Computed values

1. Ir4HgGa3 (P4/mmm, #123): DFT (PBEsol) near-Fermi-level density of states (DOS, window half-width ≈ 0.2 eV) 0.409 states/eV per atom
2. CaLaGa4 (F-43m), on the lattice of CaLaAl4: DFT (r2SCAN) near-Fermi-level density of states (DOS, window half-width ≈ 0.2 eV) 0.550 states/eV per atom
3. RbReF6 (R-3m): DFT (PBEsol) (remark: doubtful: the average over energy may be far from the value at the Fermi level itself, and can even change the other way) near-Fermi-level density of states (DOS, window half-width ≈ 0.2 eV) 0.981 states/eV per atom
4. Ir2Rh3Ag (P3m1), on the lattice of Ir2Co3Ag: PBEsol+SOC near-Fermi-level density of states (DOS, window half-width ≈ 0.2 eV) 1.038 states/eV per atom
5. K2HgF6 (Fm-3m, #225): DFT (PBEsol) near-Fermi-level density of states (DOS, window half-width ≈ 0.2 eV) 0.874 states/eV per atom
6. SrHg2Ga2 (P4/nmm, #129): BEEF-vdW near-Fermi-level density of states (DOS, window half-width ≈ 0.2 eV) 0.377 states/eV per atom
7. La5Ag4Cd (P4/mmm, #123): DFT (r2SCAN) near-Fermi-level density of states (DOS, window half-width ≈ 0.2 eV) 0.902 states/eV per atom
8. ordered NiSCl0.5I0.5 (Pmm2, #25): rev-vdW-DF2 near-Fermi-level density of states (DOS, window half-width ≈ 0.2 eV) 0.699 states/eV per atom